Computed values

| compound | symmetry | case | functional | hole mass (harmonic mean over directions) [m_e] |
|---|---|---|---|---|
| Ni₂IrCoV₂Si₆ | Pc | 2 + 2 superlattice | r2SCAN+rVV10 | 1.618 |